First-principles data

crystal & case & method & remark & adsorption energy for molecular (undissociated) adsorption, negative if favorable [eV] \\
\hline
a-Al$_2$O$_3$ (7.2 OH/nm²) & Mo(CO)6 adsorbed on a full inhibitor layer of iodoethane (bound by EtI + H* → C2H5* + HI; 4.5 per nm²), less one molecule per cell,, 1.11 nm² supercell & optB88-vdW//r2SCAN+rVV10 & not checked against measurements; one patch of a glass that a learned potential made; the slab has a lower form & -0.75 \\